With r2SCAN+rVV10, we obtain for a surface Ti atom (bonded to 9 Ti, and to O, F and C of the adsorbate; level with the adsorbate-free surface's top heavy atom) beside reacted hexafluoroacetylacetone (enol) (split into C5HF4O2 (on Ti), 2 × F (on Ti) and H (on Ti)) on bare Ti(0001) (coverage 0.84 per nm²) (remark: other products may be lower) a shortest bond length Ti-Ti of 2.78 Å, a longest bond length Ti-Ti of 3.04 Å, a bond length Ti-O (to the adsorbate) of 2.05 Å, a bond length Ti-F (to the adsorbate) of 2.16 Å and a bond length Ti-C (to the adsorbate) of 2.60 Å.